Simulation summary

- In2AuPd8 [No. 71]: r2SCAN+SOC (remark: doubtful: it includes the strain energy of another functional's geometry) formation energy -0.31 eV/atom
- 6H-Ta2Ba4O9 [No. 176]: HSE (remark: doubtful: it includes the strain energy of another functional's geometry) formation energy -3.10 eV/atom